| crystal | symmetry | system | functional | remark | result |
|---|---|---|---|---|---|
| LiRuBi2O6 | P21/c | - | vdW-DF-cx | not the ground state; doubtful: the moment doesn't fit the electron count, so bands are partly filled on this k-mesh | calculated occupied-unoccupied gap 0.000 eV |
| Ti4NbCN4 | R-3m | neutral Ti vacancy (next to 6 N), 40-atom cell, from the pure elements | MACE-MPA-0 (machine-learned potential) | - | E_f 3.8 eV |
| YAg₆Al₄ | No. 187 | Hᵢ⁰, 33-atom cell, from the pure elements | MS0 | doubtful: it includes the strain energy of another functional's geometry | E_f 0.5 eV |
| Mg₂Cu | No. 70 | - | PBEsol | - | electronic DOS in a window of about ±0.4 eV centered on the Fermi energy 0.335 states/eV per atom |
| V₄Cr₂Mn₃ (10-10) | No. 164 | 13.9 Å film | WC | - | WF 3.8 eV |
| PtAuAl₂ | No. 14 | - | r2SCAN | - | density ρ 11.30 g cm⁻³; average distance from each atom to its closest neighbor 2.522 angstrom; conventional-cell β 90.17 degrees; avg. distance from Pt to its 11 NNs 2.794 angstrom |
| Gd2Si2O7 | P21/c | - | DSH | - | calculated widest DOS gap near the Fermi level EF 8.078 eV; calculated occupied-unoccupied gap 8.078 eV; highest spin moment of any atom 6.979 Bohr magnetons |
| ordered In₀.₃₇₅Ga₀.₆₂₅P₀.₈₇₅As₀.₁₂₅ | No. 25 | Pb_{Ga} (site 4 of 5), 1 in 10 | r2SCAN | - | cell length a 4.018 angstrom; cell length b 4.026 angstrom; lattice constant c 22.93 angstrom; doped-site bond distance d_avg, averaged over the 4 nearest neighbours 2.713 angstrom; ΔV_atom/V_atom 2.895 % |
| Na₃GaI₄ | No. 139 | Sn_{Ga}, 1 in 4 | PET-OMat-S (machine-learned potential) | - | energy of substitution 1.0 eV |
| TaCo₂Ni (100) | No. 119 | 9.0 Å film | LDA | - | electronic DOS in a window of about ±0.2 eV centered on the Fermi energy 1.298 states/eV per atom; spin polarization P close to the Fermi level -35.94 %; highest spin moment of any atom 1.257 Bohr magnetons |
| Ti3NbAl12 | Im-3m | - | LDA | doubtful: it includes the strain energy of another functional's geometry | TiAl₃–NbAl₃ mixing energy (Pm-3m endmembers as reference) -0.391 meV per atom |
| NbPtCu₄ | No. 216 | - | LDA | doubtful: it includes the strain energy of another functional's geometry | formation energy per atom -0.2 eV atom⁻¹ |